## In2Si2O7 (Fd-3m), Cd substituting for In, 1 in 8
DFT-HSE06 results
remark: doubtful: it includes the strain energy of another functional's geometry
substitution energy: 3.28 eV

## NiNbO4 (C2/m)
MACE-MPA-0 (machine-learned potential) results
remark: without LO-TO splitting
highest zone-center phonon: 842 cm-1

## PtAu$_3$ (110) (#47), 7.0 Å thick layer
DFT-r2SCAN results
mean distance to the nearest neighbour: 2.810 Å
distance between the film's outermost nuclei: 4.856 Å
shortest distance between two atoms: 2.737 Å

## vanadium diselenide, nanosheet
HISS results
ionization potential: 6.49 eV

## NaLa$_2$NbO$_6$ (#146), Ce atom occupying a La lattice site (Ce$_\text{La}$) (site 2 of 2), sublattice concentration 1/6
HSE12 results
calculated gap between filled and empty levels: 4.254 eV
net spin moment of the cell: 1 μB
largest spin moment on one atom: 0.943 μB

## Sr$_2$ZnGa$_2$ (#12), neutral Zn on the Ga site (Zn$_\text{Ga}$) (4-fold site), pure-element reservoirs, 30-atom supercell
DFT-r2SCAN results
formation energy: 0.47 eV

## BaCaZn (P4/mmm), (110) surface, 10.9 Å film
DFT (LDA) results
work function: 1.51 eV

## Hf$_4$GeC$_2$Bi (#187)
DFT-PBEsol results
calculated band gap: 0.00 eV

## Ti$_2$Ni (#139)
r2SCAN+rVV10 results
density of states within about 0.2 eV of the Fermi level: 0.692 states/eV per atom
mean Fermi velocity: 3.767 10⁵ m/s

## VRuIrGa (110) (#216), 8.5 Å thick layer
vdW-DF-cx results
magnetic moment: 0.00 μB/atom

## Mo$_3$Cu$_4$Al$_4$ (#8), Au atom occupying a Cu lattice site (Au$_\text{Cu}$) (site 4 of 4), sublattice concentration 1/12
DFT-PBEsol results
density of states within about 0.4 eV of the Fermi level: 0.539 states/eV per atom

## Ba3Sr3La2In8 (I4/mmm)
WC results
remark: doubtful: it includes the strain energy of another functional's geometry
formation energy: -0.52 eV/atom

## Y2Sb (I4/mmm), Ge substituting for Sb, 1 in 10
DFT-r2SCAN results
density of states within about 0.4 eV of the Fermi level: 1.006 states/eV per atom

## Sr$_6$Se$_2$Te$_3$S (#8)
DFT-PBEsol results
remark: doubtful: it relaxed to a cell whose proportions differ from the given one's by over 8%
calculated band gap: 1.56 eV

## ScAgTe$_2$ (#113)
DFT-PBEsol results
volume: 25.4 Å³/atom

## MgCdZn$_2$Te$_4$ (#6)
DFT-PBEsol results
formation energy: -0.48 eV/atom

## RbVOBr4 (C2)
rVV10 results
calculated widest gap near the Fermi level: 0.947 eV
calculated gap between filled and empty levels: 0.767 eV

## Cr$_2$ZrS$_4$, (001)-cut slab, roughly 11 angstroms thick, using the ordered phase's crystallographic axes, outermost sulfur atoms replaced by selenium
DFT (LDA) results
density of states within about 0.2 eV of the Fermi level: 0.711 states/eV per atom
spin polarisation near the Fermi level: 8.09 %
largest spin moment on one atom: 1.486 μB

## Nb2GaC MAX phase (P63/mmc), Si substituting for C, 1 in 8
PET-MAD-S 1.6 (machine-learned potential) results
substitution energy: 3.02 eV

## FeNi$_6$ (#148)
r2SCAN+rVV10 results
remark: doubtful: it includes the strain energy of another functional's geometry
formation energy: -0.05 eV/atom

## orthorhombic germanium monosulfide, W atom occupying a Ge lattice site (W$_\text{Ge}$), sublattice concentration 1/16
rVV10 results
lattice constant a: 10.89 Å
lattice constant b: 3.711 Å
lattice constant c: 4.326 Å
mean distance from the doped site to its 3 nearest neighbours: 2.456 Å
change in volume per atom: -2.027 %

## In$_4$BSb$_5$ (#8), Ga atom occupying an In lattice site (Ga$_\text{In}$) (site 1 of 2), sublattice concentration 1/12
DFT-HSE06 results
density of states within about 0.4 eV of the Fermi level: 0.028 states/eV per atom

## C7NH3Se (P1)
r2SCAN+rVV10 results
remark: doubtful
hole mass (harmonic mean over directions): 0.508 m_e

## Y$_4$PdCu$_2$Zn (#166)
SevenNet-l3i5 (machine-learned potential) results
bulk modulus: 70 GPa